First-principles data

Formula; Symmetry; expt.; Functional; Result
Se₅S; #13; -; r2SCAN, averaged at 300 K; mean hole effective mass m_h* 0.27 mₑ
chalcopyrite copper thiogallate; -; hole mass 0.69 m_e (chalcopyrite); r2SCAN, averaged at 300 K; mean hole effective mass m_h* 0.91 mₑ
SrSi6N8; Imm2; -; r2SCAN, averaged at 300 K; mean hole effective mass m_h* 1.71 mₑ
CsKP3; Fmmm; -; r2SCAN, averaged at 300 K; mean hole effective mass m_h* 0.80 mₑ
W₂KrS₄; #187; -; r2SCAN+rVV10, averaged at 300 K; mean hole effective mass m_h* 1.44 mₑ
CaCuICl₂; #164; -; r2SCAN+rVV10, averaged at 300 K; mean hole effective mass m_h* 2.44 mₑ
CsYTe2; P63/mmc; -; r2SCAN+rVV10, averaged at 300 K; mean hole effective mass m_h* 0.67 mₑ
zirconium(II) chloride (ZrCl₂); #194; -; r2SCAN+D4, averaged at 300 K; mean hole effective mass m_h* 0.72 mₑ
Sc₂Cr₄InGa; #166; -; r2SCAN+rVV10, averaged at 300 K; mean hole effective mass m_h* 0.78 mₑ
CsTaS3; P63mc; -; r2SCAN, averaged at 300 K; mean hole effective mass m_h* 1.41 mₑ
TlGaO2; Ima2; -; r2SCAN, averaged at 300 K; mean hole effective mass m_h* 1.63 mₑ
InAlSe₃; #36; -; a calculation of effective masses (r2SCAN on HSE06+D3's structure, without spin-orbit coupling); "mean hole effective mass m_h* 0.77 mₑ; electron DOS mass 0.23 mₑ; m*_e along the lightest axis 0.20 mₑ; heaviest principal electron mass 0.31 mₑ; energy separation to the next conduction band at the CBM 1.02 eV; density of states effective mass of holes m_dh 2.70 mₑ"
LiMgGaTeO₆; #146; -; a calculation of effective masses (r2SCAN on HSE06's structure, without spin-orbit coupling); "mean hole effective mass m_h* 4.75 mₑ; electron DOS mass 0.44 mₑ; m*_e along the lightest axis 0.39 mₑ; energy separation to the next conduction band at the CBM 4.76 eV; density of states effective mass of holes m_dh 12.01 mₑ; effective hole mass m_h* along the direction of smallest mass 3.13 mₑ"
Li3CuCl4; Pm-3m; -; r2SCAN+rVV10, averaged at 300 K; mean hole effective mass m_h* 1.04 mₑ
orthorhombic silicon(IV) selenide; -; -; r2SCAN+rVV10, averaged at 300 K; mean hole effective mass m_h* 1.49 mₑ
LiLa₄AgO₈; #65; -; r2SCAN, averaged at 300 K; mean hole effective mass m_h* 2.23 mₑ
NaLiBa2Sb2; Pmma; -; r2SCAN+rVV10, averaged at 300 K; mean hole effective mass m_h* 0.28 mₑ
Lu3GaO6; R-3; -; r2SCAN, averaged at 300 K; mean hole effective mass m_h* 3.21 mₑ
CuHgSeCl; #55; -; r2SCAN+D4, averaged at 300 K; mean hole effective mass m_h* 1.00 mₑ
YCuTe₂; #186; -; a calculation of effective masses (r2SCAN on HSE06+D3's structure, without spin-orbit coupling); "mean hole effective mass m_h* 0.47 mₑ; electron DOS mass 1.64 mₑ; m*_e along the lightest axis 0.47 mₑ; heaviest principal electron mass 0.82 mₑ; energy separation to the next conduction band at the CBM 0.16 eV; density of states effective mass of holes m_dh 0.86 mₑ"
Ag2BiI5; I4/m; -; r2SCAN+rVV10, averaged at 300 K; mean hole effective mass m_h* 1.15 mₑ
Tl₄Nb₂O₇; #164; -; r2SCAN, averaged at 300 K; mean hole effective mass m_h* 0.73 mₑ
K₅AgBi₂; #166; -; r2SCAN+rVV10, averaged at 300 K; mean hole effective mass m_h* 2.29 mₑ
GaGeSe; #166; -; r2SCAN+rVV10, averaged at 300 K; mean hole effective mass m_h* 0.26 mₑ
scandium oxide chloride (ScOCl); #59; -; r2SCAN, averaged at 300 K; mean hole effective mass m_h* 1.88 mₑ
Ag₂SrSiSe₄; #23; -; r2SCAN+rVV10, averaged at 300 K; mean hole effective mass m_h* 0.35 mₑ
Cr₂Se₂BrCl; #25; -; r2SCAN+rVV10, averaged at 300 K; mean hole effective mass m_h* 0.40 mₑ
BaSn3S4; R3m; -; r2SCAN+rVV10, averaged at 300 K; mean hole effective mass m_h* 0.45 mₑ
CaLa₂O₃Te; #12; -; r2SCAN, averaged at 300 K; mean hole effective mass m_h* 0.56 mₑ
MgBeSe₂; #122; -; r2SCAN, averaged at 300 K; mean hole effective mass m_h* 0.89 mₑ
KTl(SeH)2; I4/m; -; r2SCAN, averaged at 300 K; mean hole effective mass m_h* 0.85 mₑ
RaAc₂Sn₃O₁₀; #123; -; a calculation of effective masses (r2SCAN on HSE06's structure, without spin-orbit coupling); "mean hole effective mass m_h* 4.83 mₑ; electron DOS mass 0.26 mₑ; m*_e along the lightest axis 0.25 mₑ; heaviest principal electron mass 0.30 mₑ; energy separation to the next conduction band at the CBM 1.30 eV; density of states effective mass of holes m_dh 15.77 mₑ"